Computed values

V_O in a-In-Ga-Zn-O (In:Ga:Zn = 1:1:4), 156-atom sample no. 4 / DD-PBE0 + transition-state theory with r²SCAN prefactors (remark: a learned potential made the glass; not checked against measurements) / log10 of the defect diffusion coefficient in cm²/s for charge state +2 at 100 °C -21.7 / log10 of the defect diffusion coefficient in cm²/s for charge state +2 at 200 °C -17.2 / log10 of the defect diffusion coefficient in cm²/s for charge state +2 at 300 °C -14.2 / log10 of the defect diffusion coefficient in cm²/s for charge state +2 at 400 °C -12.2
V_O in a-In-Ga-Zn-O (In:Ga:Zn = 5:1:6), 162-atom sample no. 6 / HISS + transition-state theory with r²SCAN prefactors (remark: a learned potential made the glass; not checked against measurements) / log10 of the defect diffusion coefficient in cm²/s for charge state +2 at 100 °C -14.5 / log10 of the defect diffusion coefficient in cm²/s for charge state +2 at 200 °C -11.5 / log10 of the defect diffusion coefficient in cm²/s for charge state +2 at 300 °C -9.6 / log10 of the defect diffusion coefficient in cm²/s for charge state +2 at 400 °C -8.4